- tetragonal Mn$_8$B$_3$C [P422, no. 89]: r2SCAN lowest optical phonon at the zone centre (negative if imaginary) -173.0 cm⁻¹
- InGa5B2Sb8 [R3m], -3% uniaxial strain along [11-20]: MACE-MPA-0+D3(BJ) (machine-learned potential) lowest optical phonon at the zone centre (negative if imaginary) 19.97 cm⁻¹